Computed values

Task: estimate the hybrid DFT (HSE06) result for A15 Mo3Ge.
Answer: density of states within about 0.4 eV of the Fermi level 0.399 states/eV per atom

Task: estimate the r2SCAN+rVV10 result for a Mn_V center in trigonal VTe2 (vanadium ditelluride) (P-3m1) (1 in 9).
Answer: density of states within about 0.4 eV of the Fermi level 0.591 states/eV per atom, spin polarisation near the Fermi level 60.84 %, net spin moment of the cell 13.91 μB and largest spin moment on one atom 3.483 μB

Task: estimate the SG4 result for Co substituting for Ni in MoPtNi4 (F-43m) (1 in 16).
Answer: density of states within about 0.4 eV of the Fermi level 0.993 states/eV per atom

Task: estimate the r2SCAN+rVV10 result for a neutral P_Se center (site 2 of 2) in triclinic Y6GeP2Se3 (P-1) (36-atom cell).
Answer: density of states within about 0.4 eV of the Fermi level 0.249 states/eV per atom

Q: What does r2SCAN+rVV10 give for Ru substituting for Ir in Ti5TaIr2 (P-4m2) (1 in 8)?
A: The density of states within about 0.4 eV of the Fermi level is 1.093 states/eV per atom.

Task: estimate the DFT (r2SCAN) result for Cu4MnTe4 (I-42m).
Answer: density of states within about 0.4 eV of the Fermi level 0.461 states/eV per atom, spin polarisation near the Fermi level 23.88 % and largest spin moment on one atom 4.029 μB

Task: estimate the r2SCAN+D3(BJ) result for trigonal TaMoS3Se (P3m1).
Answer: density of states within about 0.4 eV of the Fermi level 0.341 states/eV per atom

Q: What does hybrid DFT (HSE06) give for a Hf_Sc center (8-fold site) in hexagonal Sc5Si3 (P6_3/mcm) (1 in 30)?
A: The density of states within about 0.4 eV of the Fermi level is 0.439 states/eV per atom.

Q: What does DFT (r2SCAN) give for P substituting for C in Cr2C (R-3m) (25% P) (remark: doubtful)?
A: The density of states within about 0.4 eV of the Fermi level is 0.778 states/eV per atom.

Task: estimate the r2SCAN+D3(BJ)-ATM result for a neutral V_Zn center (8-fold site) in hexagonal SrMg6Zn4 (P-6m2) (33-atom cell).
Answer: density of states within about 0.4 eV of the Fermi level 0.378 states/eV per atom

Q: What does DFT-PBEsol give for monoclinic La6PdPt3Ge4 (C2)?
A: The density of states within about 0.4 eV of the Fermi level is 0.863 states/eV per atom and the energy of mixing from La3Pd2Ge2 and La3Pt2Ge2 in the Immm structure is -0.101 meV/atom.

Task: estimate the DFT (r2SCAN) result for cubic YScZnIn (F-43m).
Answer: density of states within about 0.4 eV of the Fermi level 0.640 states/eV per atom

Task: estimate the DFT (r2SCAN) result for a neutral Cu_Si center in orthorhombic Cu3Si (tricopper silicide) (Pmmn) (32-atom cell).
Answer: density of states within about 0.4 eV of the Fermi level 0.271 states/eV per atom

Task: estimate the DFT-PBEsol result for Cr3Se4 (P-1).
Answer: density of states within about 0.4 eV of the Fermi level 0.499 states/eV per atom and largest spin moment on one atom 2.683 μB
In experiments on Cr3Se4 (C2/m), the ordered moment is 3 μB (for Cr, 4.2 K, Cr II site).

Q: What does DFT (r2SCAN) give for a Sc_Nb center in trigonal Hf2NbC3 (P-3m1) (1 in 4)?
A: The density of states within about 0.4 eV of the Fermi level is 0.183 states/eV per atom.

Task: estimate the hybrid DFT (HSE06) result for Zr3SiC (Cmcm).
Answer: density of states within about 0.4 eV of the Fermi level 0.450 states/eV per atom, shear modulus (Hill average) 104.6 GPa, Young's modulus (Hill average) 258.4 GPa and Poisson's ratio (Hill average) 0.234